Simulation summary

When the (110) surface of Zr3O3N2 (Cmcm, no. 63) is calculated with r²SCAN, the surface formation energy is 1.10 J m-2. We ran a calculation of effective masses (r2SCAN on HSE06's structure, without spin-orbit coupling) on ZnCN2 (I-42d, no. 122) and found that its splitting between the top two valence bands at the VBM is 0.30 eV. When a dilute Os solute in V15OsB16 (Pm) is calculated with r²SCAN, the dopant solution energy is 0.28 eV, the dissolution energy per dopant atom at saturation is 0.28 eV, the volume change per dopant atom is 1.1 Å3 and the binding energy of the impurity-vacancy pair is 0.96 eV. When the (10-1) surface of BiGe7O15F (P1, no. 1) is calculated with r²SCAN (remark: may be polar), the surface formation energy is 0.79 J m-2.